Calculated properties

Formula; Case; Method; Remark; ε(+2/+1) − E_VBM, Si0.5Ge0.5 [eV]; Trap depth below the Si0.5Ge0.5 conduction band edge, +2/+1 transition [eV]; E_C − E_t (+2/+1, Si) [eV]; ε(+2/0) − E_VBM, Si0.5Ge0.5 [eV]; Trap depth below the Si0.5Ge0.5 conduction band edge, +2/0 transition [eV]
Si vacancy near the interface of pseudomorphic Si0.5Ge0.5 on Si(001); Si side of interface 1, 2.0 Å in, site bound to 4 Si; HSE06; "one site in one model; one charge is only metastable; a nearby site is lower; a lower state of another sort isn't counted; this method missed its lab check"; -0.41; 1.14; 1.02; -0.42; 1.15